Computed values

Task: estimate the r2SCAN meta-GGA result for nitrogen at the coincidence-lattice interface of rhodium (111) with the tantalum-terminated (0001) face of WC-type TaN (most favorable segregation site, 1 solute per 1.00 nm², supercell with 16:13 surface cells, rotation angle 13.9°, in-plane strains in TaN of 1.5% and 1.5%) (remark: an idealized interface, with no sites tried inside the TaN).
Answer: nearest Ta neighbor distance of the N solute 2.05 Å, nearest Rh neighbor distance of the N solute 2.25 Å, N solute charge from Bader analysis -1.45 e and V_Vor(N solute) 10.4 Å^3

Task: estimate the ωB97M-V//r²SCAN+rVV10 result for the reaction Ge-H* + BCl3 → Ge-BCl2* + HCl on Ge(100)-(2×1), with one H on each dimer atom (1.28 nm² cell) (remark: r2SCAN+rVV10 missed its lab check on barriers).
Answer: Ea from the adsorbed state 1.54 eV and energy of the transition state with respect to the separated reactants 1.30 eV